Simulation summary

With PBE, we obtain for the neutral V_Al defect in ordered CuAl0.5Ga0.5S2 in P-3m1 (32-atom supercell, elemental reference states) a defect formation energy of 5.20 eV.
Calculations on the neutral V_N defect in GaAlNAs in P3m1 (36-atom supercell, elemental reference states) with PBE+D4 (remark: doubtful: it includes the strain energy of another functional's geometry) yield a defect formation energy of 1.58 eV.
With PBEsol, we obtain for the neutral Hf_i defect in HfZrCN in R3m (28-atom supercell, elemental reference states) (remark: doubtful: it includes the strain energy of another functional's geometry) a defect formation energy of 10.21 eV.
With PBEsol, we obtain for the neutral Al_Sb defect in ordered AlP0.5Sb0.5 in P-4m2 (32-atom supercell, elemental reference states) a defect formation energy of 2.44 eV.
Calculations on the neutral O_i defect in rocksalt SnSe in Fm-3m (Sn-rich case, periodic cell with 32 atoms) with vdW-DF-cx (remark: doubtful: it includes the strain energy of another functional's geometry) yield a defect formation energy of -0.75 eV.
With PBEsol, we obtain for a neutral He interstitial in K2ZrO3 in Pnma (24-atom cell, from the pure elements) a defect formation energy of 0.65 eV.
With r2SCAN, we obtain for the neutral V_O defect (next to 2 Sb) in Ba2AlSbO6 in P4/mmm (30-atom supercell, elemental reference states) a defect formation energy of 3.97 eV.
Calculations on the neutral V_B defect (site 1 of 3) in ω-WB2 (B-rich case, periodic cell with 48 atoms) with r2SCAN yield a defect formation energy of 2.58 eV.
With rev-vdW-DF2, we obtain for a neutral W vacancy (next to 6 Te) in W2Mo2Se3Te5 in P3m1 (36-atom cell, from the pure elements) a defect formation energy of 2.62 eV.
With MS2, we obtain for the neutral F_i defect in Cu2O in Pn-3m (O-rich case, periodic cell with 24 atoms) (remark: doubtful: it includes the strain energy of another functional's geometry) a defect formation energy of -1.74 eV.
Calculations on the neutral Al_Si defect in Ti5AlSiC3 in R3m (40-atom supercell, elemental reference states) with PBEsol yield a defect formation energy of 0.60 eV.
Calculations on a neutral Te vacancy (site 2 of 4) in In2TeSe in P1 (32-atom cell, from the pure elements) with optB88-vdW (remark: doubtful: it includes the strain energy of another functional's geometry) yield a defect formation energy of 0.97 eV.
With PBEsol, we obtain for the neutral In_Ga defect in ordered In0.5Ga0.5N in P3m1 (36-atom supercell, elemental reference states) a defect formation energy of 0.93 eV.
With PBE, we obtain for a neutral Si vacancy in GeSi2O6 in C2 (36-atom cell, from the pure elements) (remark: doubtful) a defect formation energy of 15.36 eV.
Calculations on the neutral V_Ba defect in PbCl2-type BaBr2 (Br-rich case, periodic cell with 24 atoms) with PBEsol yield a defect formation energy of 0.48 eV.
Calculations on the neutral V_As defect (site 1 of 2) in ordered GaP0.5As0.5 in R3m (32-atom supercell, elemental reference states) with PET-MAD-S 1.6 (machine-learned potential) yield a defect formation energy of 3.55 eV.